Crystal	Space group	Case	Method	Remark	Result
cubic pyrochlore calcium pyroniobate	-	point defect Cu_Ca, 1 of 8 replaced	HSE	-	calculated gap between filled and empty levels 2.656 eV; net spin moment of the cell 1 μB; largest spin moment on one atom 0.749 μB
Ta3Nb4N7	P3m1	point defect Bi_Ta (site 3 of 3), Bi doping level: 16.7%	HISS	-	calculated gap between filled and empty levels 0.000 eV
cadmium(II) oxide	R3m	point defect N_O (site 1 of 3), 1 of 12 replaced	GGA-PBEsol	doubtful: the moment doesn't fit the electron count, so bands are partly filled on this k-mesh	calculated gap between filled and empty levels 0.000 eV
Y3In3ZrTe8	R-3m	point defect Hf_Y, 1 of 6 replaced	HSE	doubtful: the moment doesn't fit the electron count, so bands are partly filled on this k-mesh	calculated gap between filled and empty levels 0.000 eV; net spin moment of the cell 0.751 μB; largest spin moment on one atom 0.286 μB
CdZn3S2Te2	Pm	point defect Zn_S^{0} (next to 1 Cd and 3 Zn), 32-site supercell	BLYP	-	calculated gap between filled and empty levels 0.040 eV
Pb3SnSe2Te2	P4mm	point defect Sb_Sn, 1 of 4 replaced	HSE	-	calculated gap between filled and empty levels 0.000 eV
Pb4SSeTe2	Pm	-	DFT-LDA	-	calculated gap between filled and empty levels 0.179 eV
KInH	R-3m	Sr substituting for K, 1 in 8	DFT-LDA	-	calculated gap between filled and empty levels 0.000 eV
LaCuCdAs2	P3m1	-	GGA-PBEsol	-	calculated gap between filled and empty levels 0.135 eV
ScAgH4Cr2O10	P-1	point defect Va_O^{0} (site 3 of 5), 36-site supercell	N12-SX	-	calculated gap between filled and empty levels 2.027 eV; net spin moment of the cell 2 μB
Ba3UAgS6	R-3c	point defect Pa_U, 1 of 4 replaced	r²SCAN	-	calculated gap between filled and empty levels 1.440 eV
α-PbO2-type germanium oxide	-	point defect Be_Ge, 1 of 16 replaced	HSE	doubtful: the k-mesh, or the interpolation on it, may be too coarse	calculated gap between filled and empty levels 0.124 eV
CdHg7S3Te5	P1	-	BEEF-vdW	-	calculated gap between filled and empty levels 0.000 eV
Ga6P3AsSb2	P3m1	point defect Se_Sb (site 2 of 2), 1 of 6 replaced	DFT-LDA	-	calculated gap between filled and empty levels 0.000 eV
Al6N3P2As	Pm	-	DFT-LDA	-	calculated gap between filled and empty levels 0.000 eV
HfZr2TiS8	Cm	neutral S vacancy (site 6 of 8), 24-atom cell	r²SCAN	doubtful: the moment doesn't fit the electron count, so bands are partly filled on this k-mesh	calculated gap between filled and empty levels 0.000 eV
PdCo2Ta4Se12	-	point defect Ta_Co^{0} in a sheet, 38-site supercell	HISS	doubtful: the moment doesn't fit the electron count, so bands are partly filled on this k-mesh	calculated gap between filled and empty levels 0.000 eV; net spin moment of the cell 1 μB; largest spin moment on one atom 0.852 μB
In5SnSb3Te	P1	point defect Va_In^{0} (site 3 of 5), 30-site supercell	HSE	-	calculated gap between filled and empty levels 0.000 eV
In5AlP5Sb	P3m1	point defect In_P^{0} (site 2 of 5), 48-site supercell	HSE	doubtful: the moment doesn't fit the electron count, so bands are partly filled on this k-mesh	calculated gap between filled and empty levels 0.000 eV; net spin moment of the cell 1.5 μB; largest spin moment on one atom 0.244 μB
In4Ga4SeTe7	Pm	point defect Al_Ga (site 2 of 4), 1 of 8 replaced	DFT-LDA	-	calculated gap between filled and empty levels 0.183 eV
Ge11SiC4	Pm	point defect Va_Ge^{0} (site 7 of 11), 48-site supercell	r²SCAN	-	calculated gap between filled and empty levels 0.000 eV
Cd3Hg2S2Se3	R3m	point defect Zn_Cd (site 1 of 3), Zn doping level: 11.1%	DFT-LDA	-	calculated gap between filled and empty levels 0.000 eV
Ca4NiO6	R-3c	point defect Sc_Ca (8-fold site), Sc doping level: 12.5%	HSE	-	calculated gap between filled and empty levels 2.145 eV; net spin moment of the cell 1 μB; largest spin moment on one atom 0.888 μB
Rb3FeO3	C2/m	point defect Sn_Fe, 1 of 6 replaced	DD-r²SCANH	-	calculated gap between filled and empty levels 2.433 eV; net spin moment of the cell 4 μB; largest spin moment on one atom 3.965 μB